Computed values

Q: What does ωB97M-V//r2SCAN+rVV10 give for the reaction Cr* + NbCl5(g) → [1 Nb in Cr's place, with 2 Cl adsorbed]* + CrCl3(g) at a top Cr atom (originally bonded to 5 O) on clean Cr₂O₃(011̄2) slab (1.32 nm² cell) (remark: not checked against measurements)?
A: The ΔE_rxn of the conversion is -1.62 eV.

Q: What does RPBE//r2SCAN+rVV10 give for the reaction Mg* + TaF5(g) → [1 Ta in Mg's place, with 3 F adsorbed]* + MgF2(g) at a top Mg atom (originally bonded to 5 O) on bare MgO(100) (1.41 nm² cell) (remark: not checked against measurements)?
A: The ΔE_rxn of the conversion is 0.79 eV.